First-principles data

formula	symmetry	case	theory	remark	result	experiment
Cd1 O3 Sn1	#155	-	SevenNet-l3i5+D3(BJ) (machine-learned potential)	-	min. optical phonon freq. at Γ (imag. as negative) 73.50 cm⁻¹	-
C2 Cr1 Ta1	#166	-	PET-OMat-S (machine-learned potential)	-	stiffness matrix element C44 168.7 GPa; Poisson's ratio (Voigt–Reuss–Hill average) 0.229; polycrystalline P-wave velocity 6.394 km s⁻¹; polycrystalline transverse sound velocity 3.789 km s⁻¹; elastic-constant Debye temperature T<sub>D</sub> 578.3 K	-
K2PbSiTe4	C2/m	-0.75% biaxial strain in the (001) plane	MACE-MPA-0 (machine-learned potential)	-	E<sub>strain</sub> 0.580 meV/atom; average in-plane normal stress (+ tensile, − compressive) -0.371 GPa	-
Cu	Fm-3m	-	r2SCAN	-	stiffness matrix element C44 91.54 GPa	C44 = 75.6 GPa (cubic, single crystal)
Fe1 O6 Ru1 Sc2	#146	-	r2SCAN	-	D<sub>calc</sub> 5.164 g/cm3; average distance from each atom to its closest neighbor 2.015 Å; lattice parameter a 5.208 Å; unit-cell parameter c 14.08 Å; average nearest-neighbor distance at the 6-coordinate Sc site 2.124 Å	-
Ga2 In1 Lu1 O6	#164	-3% (0001) biaxial strain, out-of-plane dimension fixed	PBE+D3	-	E<sub>strain</sub> 28.55 meV/atom; average in-plane normal stress (+ tensile, − compressive) -13.63 GPa	-
O6 Pb1 Sr1 Zr2	#121	-1.5% isotropic strain within the (001) plane	MACE-MPA-0 (machine-learned potential)	-	E<sub>strain</sub> 5.386 meV/atom; average in-plane normal stress (+ tensile, − compressive) -4.010 GPa	-
LiZr2S4	C2/m	-	r2SCAN	-	V/N 20.5 Å³/atom	-
C1 Ge2 Pb1 Si2	#156	-	PBEsol	doubtful: the cells may differ in a second way, such as a distortion that only some of them made, so their differences needn't come from the stated change	V/N 18.2 Å³/atom	-
Cd1 H2	#225	-	LDA	-	density of states within about 0.2 eV of the Fermi energy 0.273 states/eV per atom; average Fermi velocity 6.920 10⁵ m/s	-
HfTiN2	P-6m2	-	PET-MAD-S 1.6 (machine-learned potential)	-	K<sub>0</sub> 234 GPa	-
Sc2Ge2O7	C2/c	on the lattice of Ga2Ge2O7	LDA	-	calculated E<sub>g</sub> 3.85 eV	-
Ba4 Hf5 O15 Pb1	#123	in the unit cell of Ba<sub>4</sub>PbTi<sub>5</sub>O<sub>15</sub>	mBJ	-	calculated direct gap E<sub>g</sub>,dir 5.091 eV	-
CsCl-type GdCu	-	under 4 GPa pressure	LDA	-	net magnetic moment μ 3.53 Bohr magnetons per atom	-
Ag1 F2 H1	#166	-	SevenNet-l3i5 (machine-learned potential)	-	K<sub>0</sub> 42 GPa	-
Hf10CoSb5	I422	-	PBE	-	net magnetic moment μ 0.05 Bohr magnetons per atom	-
F6 Li2 Pt1	#136	-	mBJ	-	calculated direct gap E<sub>g</sub>,dir 3.993 eV	-
Mg2 P2 Sr1	#164	-	PET-MAD-S 1.6 (machine-learned potential)	-	V/N 23.2 Å³/atom	-
TiAl	P-6m2	-	LDA	-	density of states within about 0.2 eV of the Fermi energy 1.271 states/eV per atom; average Fermi velocity 2.903 10⁵ m/s; highest spin magnetic moment among all atomic sites 0.001 μ_B	-
wurtzite-derived MgGeN<sub>2</sub>	-	-	LAK	-	V/N 12.0 Å³/atom	-
InGa7P5As3	Cm	-1% uniaxial strain along [010]	PBE	-	orientationally averaged effective hole mass (harmonic average) 0.129 m_0; E<sub>strain</sub> 0.877 meV/atom; uniaxial stress σ (positive in tension) -1.160 GPa	-
As2 K1	#227	-	PBEsol	doubtful	enthalpy of formation -0.17 eV/atom	As2 K1 (phase not stated): formation enthalpy = -127.2 kJ/mol, or -0.4394 eV/atom (298 K)
Co1 Ir1 Ru1 W1	#47	-0.75% uniaxial strain parallel to [100]	MACE-MPA-0 (machine-learned potential)	-	V/N 13.6 Å³/atom	-
Ge3 Si2 Sn1	#119	-	revPBE	without LO-TO splitting	highest phonon wavenumber at q = 0 (without LO–TO splitting) 370 cm⁻¹	-